Computed values

[hybrid DFT (HSE06)] Cu1 La1 O3 (Ama2), (010) surface plane, thickness t = 12.7 Å: theoretical band gap = 2.04 eV
[SG4] Hf3TiC2N2 (C2/m), neutral Hf vacancy (site 3 of 4), 48-atom cell: density of states within about 0.4 eV of the Fermi energy = 0.238 states/eV per atom